formula, symmetry, system, method, remark, result, measured
ZrMoZn4, F-43m, +1% biaxial strain in the (111) plane, HSEsol, -, frequency of the lowest Γ-point optical mode (negative values denote imaginary frequencies) 96.51 cm-1, -
CoMo2Ta3, "P4/mmm, #123", -, PET-OMat-S (machine-learned potential), -, "elastic stiffness c44 47.80 GPa; polycrystalline Poisson's ratio ν (Hill average) 0.361; longitudinal sound speed in the polycrystalline material 4.700 km s⁻¹; speed of sound (shear waves, polycrystal) 2.189 km s⁻¹; Debye temperature (elastic) 290.7 K", -
AlBN2, "Pm, #6", +2% strain applied along the [100] axis, HSE06, -, theoretical Eg 2.74 eV, -
Mo2MgO4, "Fd-3m, #227", P = 9 GPa, PET-OMAD-S (machine-learned potential), -, average volume per atom 10.5 A^3/atom, -
Al4NP2Sb, "P-4m2, #115", -, LDA, -, frequency of the lowest Γ-point optical mode (negative values denote imaginary frequencies) 63.92 cm-1, -
AlTi3B, "Pm-3m, #221", -, LDA, -, average volume per atom 14.7 A^3/atom, -
C15 Co2Yb, -, (001) in-plane biaxial strain of +2%, SevenNet-0 (machine-learned potential), without LO-TO splitting, highest Γ-point phonon frequency 206 cm-1, -
Mn2La2O3Te2, "I4/mmm, #139", "-2.4% (100) biaxial strain, out-of-plane dimension fixed", HSE06, without LO-TO splitting, highest Γ-point phonon frequency 471 cm-1, -
CsCl-type nickel monoaluminide, -, -, RPA@r²SCAN, -, E_form -0.59 eV atom⁻¹, "formation enthalpy -118 kJ/mol (β′, 298 K)"
NbScGe, "P4/nmm, #129", -, HISS+SOC, -, "near-Fermi-level density of states (DOS, window half-width ≈ 0.4 eV) 0.617 states/eV per atom", -
Ni3CaB, "P4mm, #99", fixed CaPt3B cell, optPBE-vdW, -, theoretical Eg 0.00 eV, -
α-magnesium sulfate, -, P = 7.5 GPa, PBEsol, -, Debye temperature (elastic) 672.4 K, -